DFT results

- RuTlCs2F6 [Fm-3m]: DFT (r2SCAN) (remark: doubtful: the run may have ended in a false, metastable or unconverged electronic or spin state) calculated band gap Eg 0.00 eV
- KGaPo2 [I4/mcm], (101) surface, 11.0 Å film: hybrid DFT (HSE06) electron affinity χ 3.30 eV
- Zr6CN4O [C2]: hybrid DFT (HSE06) calculated band gap Eg 0.00 eV
- Y4SiAs2Se [I-4m2], (100) surface, 11.5 Å film: SOGGA density of states within about 0.2 eV of the Fermi energy 0.193 states/eV per atom
- LiIn5S4Se4 [P-42m]: DFT (r2SCAN) (remark: doubtful) direction-averaged hole mass mh (harmonic mean) 0.540 m₀
- ZnPt2Sc [I-4m2]: DFT-LDA density of states within about 0.2 eV of the Fermi energy 0.344 states/eV per atom, ⟨vF⟩ 5.659 10⁵ m/s
- TiRuCoAl [F-43m], (110) surface, 10.4 Å film: DFT (r2SCAN) nearest-neighbor distance averaged over all atoms 2.494 angstrom, film thickness measured between the outermost atomic centers 8.538 angstrom, minimum atomic pair distance r_min 2.390 angstrom
- Mo2Ta2C3 [C2/m], (010) facet, 6.2 Å thick film: hybrid DFT (HSE06) work function φ 3.87 eV
- GaMn6ZrGe5 [P-6m2], Al_{Ge} center (site 4 of 4), 1 of 15 replaced: r2SCAN+rVV10 density of states within about 0.4 eV of the Fermi energy 0.462 states/eV per atom, spin polarization ratio near the Fermi energy -19.51 %, total magnetic moment per cell 38.78 μ_B, largest single-site spin moment (m_max) 2.523 μ_B
- InPt8Ca3 [Cm], Sc_{Ca} center (next to 4 Ca and 12 Pt), 1 of 9 replaced: HSEsol density of states within about 0.4 eV of the Fermi energy 0.383 states/eV per atom
- hexagonal YGaO3 [P63cm], Ti substituting for Y (site 1 of 2), 1 in 6: DFT (r2SCAN) calculated maximum gap around the Fermi energy 3.640 eV
- NbHfTe4 [P-3m1], neutral v_{Nb} center, 24-atom cell, μi = μi(pure element): DFT-LDA (remark: doubtful: it includes the strain energy of another functional's geometry) formation enthalpy 2.34 eV
- MoCa6O8 [I4/mmm]: WC density of states within about 0.4 eV of the Fermi energy 0.254 states/eV per atom, spin polarization ratio near the Fermi energy 97.56 %, largest single-site spin moment (m_max) 1.411 μ_B
- CeTeCl [P4/nmm]: HISS largest single-site spin moment (m_max) 0.989 μ_B
- CaSbO4 [P-1], S_{O} center (site 2 of 4), 1 of 16 replaced: DD-PBE0 calculated maximum gap around the Fermi energy 5.350 eV, calculated energy gap between occupied and unoccupied states 5.350 eV
- InTi2S [R3m]: HISS density of states within about 0.4 eV of the Fermi energy 0.538 states/eV per atom
- FeCo2PdNi4 [P-4m2]: DFT (r2SCAN) density of states within about 0.4 eV of the Fermi energy 0.776 states/eV per atom, spin polarization ratio near the Fermi energy -64.83 %, largest single-site spin moment (m_max) 3.049 μ_B
- Ga4CaO7 [C2/c], In_{Ga} center (site 2 of 2), 1 of 8 replaced: MACE-MPA-0+D3(BJ) (machine-learned potential) substitution energy E_sub 1.41 eV
- LiC2HO2 [P-1], (010) surface, 9.4 Å film: HSE12 ionisation energy 7.62 eV
- K2TaNbO6 [Imm2]: hybrid DFT (HSE06) cell volume per atom 12.8 Å3/atom
- AuSn [Pm-3m], (110) facet, 14.8 Å thick film: DFT (r2SCAN) density of states within about 0.2 eV of the Fermi energy 0.424 states/eV per atom
- Ni3Nb [P63/mmc], (0001) facet, 4.3 Å thick film: HSE03 calculated band gap Eg 0.00 eV
- VMg5O6 [C2/m]: MACE-MPA-0 (machine-learned potential) (remark: without LO-TO splitting) top zone-centre optical mode 494 cm^-1
- MoW2Ta [P4mm], (110) facet, 6.7 Å thick film: r2SCAN+D3(BJ)-ATM surface energy per unit area 3.63 J/m^2
- Ni3CuY2Ge4 [P-4m2]: DFT (r2SCAN) length of lattice vector a 4.058 angstrom, unit cell dimension c 9.686 angstrom
- Zn5MgSSe5 [Pm], neutral v_{Se} center (site 2 of 5), periodic cell with 24 atoms: N12-SX calculated maximum gap around the Fermi energy 2.091 eV, calculated energy gap between occupied and unoccupied states 2.091 eV
- InAg2Sr2, (101)-cut slab, film thickness ~9 Å, plane indexed on the ordered lattice, Ba replacing the outermost Sr atoms: DFT (PBEsol) nearest-neighbor distance averaged over all atoms 2.934 angstrom, height difference Δz between the highest and lowest atoms 9.253 angstrom, substituent–host nearest-neighbor distance in the film 3.071 angstrom
- ordered InP0.75As0.25 [I212121], Ge_{As} center, 1 of 4 replaced: r2SCAN+D3(BJ) (remark: doubtful) total magnetic moment per cell 0.318 μ_B, largest single-site spin moment (m_max) 0.079 μ_B
- GaZn3Au4Ca2 [C222], Ag_{Au} center (site 3 of 3), 1 of 12 replaced: r2SCAN+rVV10 (remark: doubtful: the cells may differ in a second way, such as a distortion that only some of them made, so their differences needn't come from the stated change) density of states within about 0.4 eV of the Fermi energy 0.385 states/eV per atom
- Li2RbF3 [I4/mmm], (100) facet, 3.8 Å thick film: hybrid DFT (HSE06) surface energy per unit area 0.37 J/m^2
- NiPt2 [I4/mmm], (001) facet, 16.5 Å thick film: HSEsol calculated band gap Eg 0.00 eV
- ordered Ge0.375Si0.625 [P-4m2], Sn_{Si} center (next to 2 Ge and 2 Si), 1 of 20 replaced: DFT-LDA (remark: doubtful: it includes the strain energy of another functional's geometry) substitution energy E_sub 0.42 eV